Calculations on a free-standing 0.61 nm diameter [100] nanowire of RhSi (Pnma) (12 atoms per repeat, as Rh6Si6, 300 K, current along the wire) with RPBE on rescaled r2SCAN geometries (remark: not checked against measurements; functionals differ widely on its moments) yield a ballistic-limit conductance (chemical potential shift Δμ = -0.2 eV) of 2.54 G₀, a ballistic-limit conductance (chemical potential shift Δμ = -0.1 eV) of 1.53 G₀, a ballistic-limit conductance (chemical potential shift Δμ = +0.1 eV) of 2.04 G₀ and a ballistic-limit conductance (chemical potential shift Δμ = +0.2 eV) of 2.21 G₀.
With PBEsol on HSE06 geometries, we obtain for a Hf–Hf defect pair (Hf_Al–Hf_Al) in θ-aluminium oxide (charge +1, spin 1/2, on the Al site with 6 O at a mean 1.93 Å and the Al site with 6 O at a mean 1.93 Å, about Cs symmetry, nucleus: O with 2 Al at 1.79 to 1.94 Å and 2 Hf at 2.15 to 2.16 Å, 2.15 Å from the atom with the most spin) an isotropic hyperfine parameter a for ¹⁷O of 3.00 MHz, a uniaxial hyperfine constant b of the oxygen-17 nucleus (A∥ = a + 2b) of -3.98 MHz, a CQ(¹⁷O) of -1.65 MHz and a N↑ − N↓ in the atom's Voronoi cell of 0.068 electrons.
Calculations on the etch step (*Si)2SiCl2 + Cl(g) → (*Si)SiCl3 + *Si• (Cl• breaking the Si-Si back bond; once the site has reacted with 1 Cl2) on Si(111) with one Cl on each top Si atom (1.15 nm² cell) with HSE06-D3(BJ)//r2SCAN+rVV10 with a ωB97M-V cluster correction (remark: not checked against measurements; an adsorbed atom starts beneath the surface; includes the strain of a crowded layer; without the halogen atom's spin-orbit coupling) yield an adsorption energy before reaction (negative if bound) of -0.20 eV.
Calculations on RuCl4 adsorbed on Zn-precovered Ru(0001) with 15.7 Zn atoms per nm² (1.02 nm² cell) with r2SCAN+rVV10//rev-vdW-DF2 (remark: the same calculation in rev-vdW-DF2 missed its lab check on clean surfaces; may be bound too weakly, as this method favours another spin) yield a binding energy to the surface (negative if bound) of -4.42 eV.
With r2SCAN+rVV10, we obtain for a single Na atom on unsupported pristine single-layer graphene at 2% equibiaxial tensile strain (where it lands) (remark: this method missed its lab check) a vertical distance from the sheet midplane of 2.19 angstrom.
With PBEsol + Landauer transport, we obtain for the Mo-decorated Σ9 [1-10] (221) symmetrical tilt GB in CsCl-type NiAl (Mo on Al sites) (4.06 solute atoms per nm²) (remark: the same calculation in r2SCAN missed its lab check on pure metals' clean boundaries; a lower structure may exist; may not be converged) a RA_doped − RA_clean of 0.57 fΩ m², a RA of 1.63 fΩ m², a mean electron reflectivity of 63.5 % and a Landauer conductance divided by cross-sectional area of 0.3890 ×10¹⁵ S/m².
With DFT (PBEsol), we obtain for the band of the symmetric C-H stretch of CH2 bonded to C and Ru (2 modes per cell) at the reacting site after the step O-H* + Ru(EtCp)(dmpd) → O-Ru(dmpd)* + EtCpH (dmpd = 2,4-dimethylpentadienyl) on hydroxylated (101) face of α-cristobalite SiO2 with 4.9 OH nm⁻² present as single silanols (1.6 nm² cell) (remark: the product may have lower forms) an average length of the bonds undergoing the stretching vibration of 1.100 angstrom.
With RPBE//rev-vdW-DF2, we obtain for Si3H8 on Co/Si-terminated CoSi(100) with 4.3 preadsorbed PF3 per nm² (1.17 nm² cell) (remark: the same calculation in rev-vdW-DF2 missed its lab check on clean surfaces) a binding energy to the surface (negative if bound) of 0.07 eV.
Calculations on the substitutional Ti-S pair (both on Mo sites) in Mo (molybdenum) (Im-3m) (108-site supercell, 2.75 Å apart, on lattice sites 3.15 Å apart, sharing 4 host neighbours) with DFT (r2SCAN) yield a minimum S-Mo distance of 2.53 angstrom and a S off-site displacement of 0.40 angstrom.
Calculations on a B–Si defect pair (B_C–Si_C) in cubic diamond (carbon) (charge 0, spin 1/2, about C3v symmetry, nucleus: C with 3 C at 1.53 to 1.55 Å and 1 B at 1.54 Å, 1.54 Å from the atom with the most spin, mean of 3 alike) with DD-PBE0 on HSE06 geometries yield a ¹³C Fermi contact term a of 0.66 MHz, a dipolar ¹³C hyperfine coupling constant T (A∥ = a_iso + 2T) of 5.38 MHz and a N↑ − N↓ in the atom's Voronoi cell of 0.036 electrons.
Calculations on a Nb–vacancy defect pair (Nb_Hf–V_O) in m-hafnium dioxide (charge +2, spin 1/2, on the O site with 3 Hf at a mean 2.08 Å, about C1 symmetry, nucleus: O with 1 Nb at 2.07 Å and 3 Hf at 2.17 to 2.36 Å, 2.07 Å from the atom with the most spin) with hybrid DFT (HSE06) yield a ¹⁷O HFC principal value Aii (lowest in magnitude) of 1.87 MHz, a ¹⁷O HFC principal value Aii (second largest in magnitude) of 3.47 MHz, a largest-magnitude principal value of the ¹⁷O hyperfine tensor of -16.8 MHz and a core-polarization contribution to the ¹⁷O isotropic hyperfine coupling constant of 3.57 MHz.
Calculations on CH3* on CO-precovered Ir(111), 7.8 CO nm⁻² (1.03 nm² cell) with r2SCAN+rVV10//rev-vdW-DF2 (remark: the same calculation in rev-vdW-DF2 missed its lab check on clean surfaces; the layer rearranges into a higher form than its reference, and a lower one may exist) yield a binding energy to the surface (negative if bound) of -1.76 eV and a change in adsorbate binding energy from the clean surface (positive = weakened, negative = strengthened) of 0.40 eV.
Calculations on interstitial O next to a vacancy of Ca in Al4Ca (I4/mmm) with DFT (r2SCAN) (remark: not checked against measurements) yield a defect formation energy relative to the lowest-energy O site at the Al-rich limit where a native defect becomes spontaneous of 0.09 eV, a defect formation energy relative to the lowest-energy O site at the Ca-rich limit where a native defect becomes spontaneous of 3.29 eV and a ΔEf relative to the most stable O site (midpoint chemical potentials) of 1.53 eV.
Calculations on C_i at the core of the undissociated screw dislocation in Ge (germanium) (Fd-3m) (Burgers vector 1/2⟨110⟩, line along ⟨110⟩, core structure: glide set, reconstructed with a double period, one defect per 16.1 Å of line) with HSE06 on r2SCAN geometries (remark: the same calculation in r2SCAN missed its lab check in Si; an electronic state is unsure) yield a defect–dislocation binding energy at EF = EV + 0.17 eV, positive for attraction of 2.29 eV and a defect–dislocation binding energy at EF = EV + 0.42 eV, positive for attraction of 2.44 eV.
With PBEsol ΔSCF on r2SCAN geometries, we obtain for a Ti atom (bonded to 1 H at 1.97 Å and 5 N at 2.02 to 2.17 Å; bonded to the added H; 4.1 Å into the electrode from the electrode's other outer plane) at interstitial H (2.7 Å into the electrode from the electrode's outer plane) in a stack of MIM structure with a monoclinic HfO2(010) dielectric, TiN(001) electrodes and 3.7 × 10¹⁴ cm⁻² of excess O (remark: atoms' shifts narrowly missed their lab check; one small model of the interface) a Ti 2p binding energy shift with respect to the same atom without the defect of -0.18 eV, a Ti 2p initial-state shift referenced to the same atom without the defect of -0.20 eV and a screening part of the defect-induced Ti 2p core-level shift (same atom, with vs. without the defect) of 0.02 eV.
Calculations on the aqueous cleavage of the Zn-Te bond of Zn(OH)(H2O)2-TeH (a cluster model of ZnTe) by OH⁻ (3 further explicit waters, etchant at 1 mol/L, hydrolysis) with LC-ωPBE-D3(BJ)/SMD//B3LYP-D4 (remark: this method missed its lab check; includes the metal's uptake of water; the metal may hold too few waters) yield a relative Gibbs energy of the pre-reactive complex (25 °C, separated reactants as zero) of -22.5 kJ/mol, a ΔG‡ relative to separated reactants (Zn-O forming, Zn-Te breaking, 25 °C) of 19.9 kJ/mol and a G_rel of the product complex (25 °C, reference: infinitely separated reactants) of 9.5 kJ/mol.